Calculated properties

Ba₂Pd₃PtSb₄ (P4̄m2)
functional: r²SCAN
density of states at the Fermi energy including spin-orbit interaction: 0.51 per eV per atom